{"formula": "reaction of adsorbed Rh(hfac) with adsorbed O giving adsorbed Rh and adsorbed CF3C(O)2CHC(CF3)O on Rh(100)", "case": "hfac: hexafluoroacetylacetonate", "xc": "harmonic transition-state theory on optB88-vdW//rev-vdW-DF2", "remark": "the same calculation in rev-vdW-DF2 missed its lab check on barriers; a bond is so stretched that an adsorbate may be little more than its pieces; the saddle is only one stage's, and another may be higher; the barrier may be too low, as DFT didn't follow the whole path; the barrier may be far too high, as the path may not begin at the reactant's lowest pose; DFT didn't follow the whole path", "log10 of the forward rate constant in s⁻¹ (200 °C, per site at unit coverages)": -3.3, "log10 of the forward rate constant in s⁻¹ (300 °C, per site at unit coverages)": -0.6, "log10 of the forward rate constant in s⁻¹ (400 °C, per site at unit coverages)": 1.2}